Calculated properties

Nb₅Ru [No. 65] by LDA (remark: doubtful: it includes the strain energy of another functional's geometry) → formation energy -0.14 eV/atom
TiRhCu₂ [No. 139] by HSE06 (remark: doubtful: it includes the strain energy of another functional's geometry) → formation energy -0.44 eV/atom
Co₃Pd [No. 187] by mBEEF (remark: doubtful: it includes the strain energy of another functional's geometry) → formation energy 0.02 eV/atom
Hf2ZrWNi2Si6 [Cm] by MS0 (remark: doubtful: it includes the strain energy of another functional's geometry) → formation energy -0.26 eV/atom
CoNiCu₃Al₅ [No. 8] by LDA (remark: doubtful: it includes the strain energy of another functional's geometry) → formation energy -0.38 eV/atom
MnBSn [No. 11] by PET-OMat-S (machine-learned potential) → formation energy 0.24 eV/atom
MgSnBr₆ [No. 148] by SevenNet-0 (machine-learned potential) → formation energy -1.00 eV/atom
CuZr [R-3m] by LDA (remark: doubtful: it includes the strain energy of another functional's geometry) → formation energy 0.17 eV/atom